DFT results

## O vacancy with 2 N in place of 2 O beside it near the interface of amorphous HfO$_{2}$ on amorphous In$_{2}$O$_{3}$, 2.0 Å into the amorphous HfO2 from interface 1
HSE06 results
remark: one site in one model; one charge is only metastable; this method missed its lab check
(+2/+1) charge transition level above the a-In$_{2}$O$_{3}$ VBM: 2.32 eV
(+2/0) charge transition level above the a-In$_{2}$O$_{3}$ VBM: 2.25 eV
(+1/0) charge transition level above the a-In$_{2}$O$_{3}$ VBM: 2.18 eV